Simulation summary

Q: What does r2SCAN+rVV10 give for CoTi2S4 [C2/m]?
A: The E_f is -1.4 eV atom⁻¹.

Task: estimate the PBEsol result for Sr substituting for Ba in BaZrO3 [I4/mcm] (1 in 8).
Answer: ΔE_sub 0.2 eV

Task: estimate the PBEsol result for the YRu4P2 (001) surface [P42/mnm] (5.6 Å thick).
Answer: DOS within ~0.2 eV of E_F 1.218 states/eV per atom

Q: What does HSE06 give for the Co2Ga2Ge (10-10) surface [P-3m1] (13.7 Å thick)?
A: The DOS within ~0.2 eV of E_F is 0.485 states/eV per atom.

Q: What does r²SCAN give for an Ag(Mg) center in antifluorite Mg2C (1 in every 16 substituted)?
A: The calculated maximum gap around the Fermi energy is 1.387 eV and the calculated energy gap between occupied and unoccupied states is 0.000 eV.

Q: What does PBEsol give for a Se(S) center in AgCu2TiS4 [I-42m] (1 in every 16 substituted)?
A: The ΔE_sub is 0.3 eV.

Q: What does PBEsol give for the (001) surface of Hf2N [Pnnm] (9.6 Å film)?
A: The work function Φ is 3.4 eV.

Q: What does PBEsol give for a Pd(In) center in delafossite AgInO2 (1 in every 7 substituted) (remark: doubtful)?
A: The total spin moment per cell is 0.484 Bohr magnetons and the highest spin magnetic moment among all atomic sites is 0.264 Bohr magnetons.